First-principles data

| Formula | Case | Theory | Remark | Result |
|---|---|---|---|---|
| the reaction CH3OH* → CH2OH* + H* on Ru(0001) precovered with 5.9 O per nm² | 1.02 nm² cell | optB88-vdW//rev-vdW-DF2 | the same calculation in rev-vdW-DF2 missed its lab check on clean surfaces' barriers; the barrier may be too high, as the path starts above the reactants' lowest state; any barrier to entering the layer is left out | transition-state energy referenced to the vapour-phase reactant 0.08 eV |
| the reaction MoO2Cl2* → MoO2Cl* + Cl* on Mo(110) precovered with 10.7 O per nm² | 1.12 nm² cell | RPBE//rev-vdW-DF2 | the layer has a lower arrangement that the search missed; the saddle has no imaginary mode on a rigid slab; the layer rearranges into a higher form than its reference, and a lower one may exist; DFT didn't follow the whole path | transition-state energy referenced to the vapour-phase reactant -0.48 eV; change in apparent activation energy relative to the clean surface, both measured from the gas phase 1.91 eV |
| the reaction HCOOH* → COOH* + H* on Rh(111) precovered with 1.9 (EtCp) per nm² | 1.57 nm² cell | RPBE//rev-vdW-DF2 | any barrier to entering the layer is left out | transition-state energy referenced to the vapour-phase reactant 0.81 eV |
| bond-breaking step CH₃CH₂OH* → CH₃CH₂O* + hydrogen adatom on iridium (111) with a preadsorbed CH₂CHCH₂ density of 2.9 nm⁻² | 1.03 nm² of surface per periodic cell | RPBE//rev-vdW-DF2 | any barrier to entering the layer is left out | transition-state energy referenced to the vapour-phase reactant 1.54 eV |